alpha-Al2S3 [P61]
functional: r²SCAN shifted to the HSE06 gap
photon energy hν at the 1 per micron onset of direct absorption: 4.56 eV
calculated optical absorption onset relative to Eg: 0.46 eV
photon energy hν at the 10 per micron onset of direct absorption: 5.19 eV
α_dir(589 nm): 0.00 per μm
ideal solar cell efficiency for a 0.5 μm thick absorber with direct absorption only: 0.0 %

Ba3Mg7Ge4 [C2/m]
functional: r2SCAN meta-GGA
ρλ along the worst axis: 81.1 ×10⁻¹⁶ Ω m²